crystal  symmetry  case  theory  remark  elastic Debye temperature [K]  observed
NiZnO2  Cm  -  rigid-ion Morse (force field)  not the ground state  376.6  -
NbTaSi2  P4/mmm  -  LDA  -  376.6  -
YSb  P63/mmc  -  PET-OMat-S (machine-learned potential)  -  261.2  -
S1 Se2 Te1 Zn4  P3m1, No. 156  -  PBEsol  -  268.7  -
lithium indium ditelluride (LiInTe2)  I-42d, No. 122  in the LiGaTe2 lattice  PBEsol  -  139.0  -
Ge7 Si5  C2, No. 5  -  GFN1-xTB (tight binding)  -  357.6  -
Ni  Fm-3m  -  r2SCAN  -  519.5  Debye temperature = 375 K (fcc, mean value)
GeC  P3m1  -  PBEsol  -  729.3  -
SrEuMg4Sb4  P2/m  -  PBEsol  -  259.8  -
MoWO5  Amm2  -  PET-OMAD-S (machine-learned potential)  -  485.0  -
CaGe2  P63mc  -  PBEsol  -  322.2  -
C3 Ge2 Sn5  Imm2, No. 44  -  PET-OMat-S (machine-learned potential)  -  316.9  -
bcc elemental iron  Im-3m, No. 229  -  LDA  -  531.7  Debye temperature = 470 K (α, bulk)
As1 Ca6 Cl6 P1  P4/mmm, No. 123  -  PBE  -  358.3  -
Ge4 Si1 Sn1  P2_1, No. 4  -  MACE-MPA-0 (machine-learned potential)  -  303.0  -